half-Heusler RuSbZr(110) surface, 15.5 Å thick film | HISS (remark: doubtful: it includes the strain energy of another functional's geometry) | specific surface energy 1.44 J/m2
wurtz-stannite Cu$_2$MgSe$_4$Si, antimony on the selenium site (Sb$_\text{Se}$) (site 1 of 3), 1 out of 16 | r²SCAN+rVV10 | M$_{tot}$ per cell 0.929 μB | largest on-site spin moment 0.156 μB
VFePtPd (I-4m2), (100) surface, 3.8 Å film | HSE06 | density of states within about 0.2 eV of the Fermi energy 0.442 states/eV per atom | DOS spin polarization near E$_F$ -28.22 % | largest on-site spin moment 3.582 μB
BrINbSe$_2$ (P$\bar{1}$), 2D sheet, 1-layer | HSE12s | ionization potential 5.84 eV